First-principles data

HSE06 on r2SCAN geometries gives an H atom (of a hydroxyl; nearest O at 0.968 and 2.37 Å; its O has Zn at 1.92 Å (which has 3 O), Zn at 2.06 Å (4 O), Ga at 2.22 Å (6 O)) at an O vacancy holding two H (charge +2; as one H on metal and a hydroxyl; the missing O was bonded to 1 In, 1 Ga and 2 Zn; nearest metals Zn at 1.9 Å, Zn at 2.0 Å, Ga at 2.2 Å, In at 2.4 Å and Ga at 3.5 Å) in amorphous InGaZnO_x (In/Ga/Zn molar ratio 1/4/1) (remark: such values missed their lab check, which had only other elements; a learned potential made the glass; the structure isn't a minimum in HSE06) an electric quadrupole coupling constant C_Q of the ²H nucleus of 0.291 MHz and a quadrupolar asymmetry of 0.03.

HISS gives a scandium–hydrogen defect pair (Sc$_{Hf}$–H$_{i}$) in ordered Hf$_{0.5}$Zr$_{0.5}$O$_2$ [Pc] (spin magnetic moments of 0 and 1 μB in charge states 0 and -1, respectively) (remark: one charge is never the lowest (negative U)) a mass-weighted structural difference ΔQ = (Σ m$_i$ ΔR_i²)^½ between charge states 0 and -1 of 1.72 amu^½ Å and a ΔR$_{max}$ between charge states 0 and -1 of 0.33 Å.

hybrid DFT (HSE06) predicts that Ga on Si's site near the interface of amorphous SiO2 on amorphous InGaZnO4 (0.3 Å into the amorphous SiO2 from interface 2, at a site bonded to 4 O) (remark: one site in one model) has a total spin magnetisation in charge state 0 of 1 Bohr magnetons, a closest-neighbor bond length of the Ga atom, to O, charge state 0 of 1.755 Å, an IAO atomic charge of Ga for the defect in charge state 0 of 1.16 e and a peak single-atom spin from Hirshfeld population analysis, on O, in the 0 charge state of 0.82 Bohr magnetons.

DFT (r2SCAN) predicts that diffusion of interstitial iridium in Mo$_3$Si (trimolybdenum silicide) [Pm-3n] has a q$_{Bader}$(Ir) at the transition state of -1.81 e, a μ(Ir) at the transition state of 0 Bohr magnetons, a V$_{rel}$ (saddle point) of 25.9 Å³, a shortest Ir-Si interatomic distance at the saddle point of 2.08 Å and a shortest Ir-Mo interatomic distance at the saddle point of 2.46 Å.